DFT results

According to r²SCAN, AuCuAl (F4̄3m) has a volume of 16.5 Å³ per atom.
At the AM05 level, CsCl-type TaMo shows an average DOS within approximately ±0.2 eV of the Fermi level of 0.590 states/eV per atom and a mean magnitude of the group velocity on the Fermi surface of 7.958 10⁵ m/s.